Calculated properties

crystal & system & theory & remark & result \\
\hline
wurtzite AlN with La on 8.33% of the cation sites, with the dopants filling adjacent basal planes in turn & stress-free, Al44La4N48 cell, single domain & LDA & not checked against measurements & piezoelectric constant e33 1.77 C/m²; piezoelectric constant e31 -0.61 C/m²; piezoelectric constant e15 -0.53 C/m²; piezoelectric constant e31,f of a clamped film -1.25 C/m² \\
bare W(110) & reaction Mo(NtBu)2(NMe2)2 → Mo(NtBu)2(NMe2)* + NMe2* (Mo(NtBu)2(NMe2)2 = bis(tert-butylimido)bis(dimethylamido)molybdenum) at a full inhibitor layer of aniline (bound by aniline → C6H6N* + ½ H2; 2.0 per nm²), less one molecule per cell,, 1.48 nm² cell, gas at 10 Pa & transition-state theory on optB88-vdW//r2SCAN+rVV10 & not checked against measurements; with estimated vibrations & log10 of the net rate per site in s⁻¹, ignoring competing reactions (150 °C) 4.1; log10 of the net rate per site in s⁻¹, ignoring competing reactions (250 °C) 4.1; log10 of the net rate per site in s⁻¹, ignoring competing reactions (350 °C) 3.6 \\